Simulation summary

HSE06 on r2SCAN+rVV10 geometries gives polar orthorhombic (Pca21) Hf₀.₅Zr₀.₅O₂ with Si on 6.25% of the cation sites and Ce on 6.25% of the cation sites (fully relaxed, one Hf₁₄Zr₁₄Si₂Ce₂O₆₄ SQS, uniform switching through the tetragonal P4_2/nmc structure) (remark: not checked against measurements; the tetragonal structure is distorted; the reversed state isn't stable) a barrier height to the tetragonal (t) phase of 7.6 meV per formula unit.
r2SCAN+rVV10 predicts that the polar Pca2₁ phase of ZrO₂ with 6.25 cat.% La and compensating vacancies on 1.56% of O sites ((111) film, -2% biaxial strain, Zr₃₀La₂O₆₃ SQS cell, homogeneous polarization switching via the tetragonal phase) (remark: not checked against measurements; the tetragonal structure is distorted; the reversed state isn't stable) has a barrier height to the tetragonal (t) phase of 7.8 meV per formula unit.
HSE06 on r2SCAN+rVV10 geometries gives the polar Pca2₁ phase of HfO₂ with 12.5 cat.% Pr and compensating vacancies on 3.12% of O sites (fully relaxed, one Hf₂₈Pr₄O₆₂ SQS, uniform switching through the tetragonal P4_2/nmc structure) (remark: not checked against measurements; the polar phase is strongly distorted; the tetragonal structure is distorted; the reversed state isn't stable) a barrier height to the tetragonal (t) phase of 20.6 meV per formula unit.